RaPbSn (P3m1) was studied in hybrid DFT (HSE06), where its calculated band gap equals 0.10 eV.